DFT-HSE06 run on Cs2KBi intermetallic in P6_3/mmc finished: calculated minimum direct band gap = 0.62 eV, calculated SOC-corrected band gap = 0.13 eV, calculated direct band gap with SOC = 0.13 eV
DFT-HSE06 run on SrFe2OS2 in Pmmn finished: calculated minimum direct band gap = 2.52 eV
DFT-HSE06 run on FeGeOSe in P2_12_12_1 finished: calculated minimum direct band gap = 1.75 eV
r²SCAN+rVV10 run on Cs2PuSe3 in C2/c finished: calculated minimum direct band gap = 0.37 eV, calculated SOC-corrected band gap = 0.34 eV
GW (G₀W₀@r²SCAN) run on SrBi2O6 in P-31m finished: calculated minimum direct band gap = 3.33 eV, quasiparticle weight at the valence band maximum = 0.72, QP weight at the CBM = 0.79, calculated SOC-corrected band gap = 3.14 eV, calculated direct band gap with SOC = 3.34 eV [expt.: band gap 1.93 eV (PbSb2O6 type)]
DFT-HSE06 run on SmTb(PO4)2 in I-4m2 (remark: 4f levels left out) finished: calculated minimum direct band gap = 7.87 eV
r²SCAN+U run on SrNiCoF6 in P-31c finished: calculated minimum direct band gap = 4.08 eV
r²SCAN+rVV10 run on Cs2KTlBr6 in Fm-3m finished: calculated minimum direct band gap = 1.91 eV, calculated SOC-corrected band gap = 1.83 eV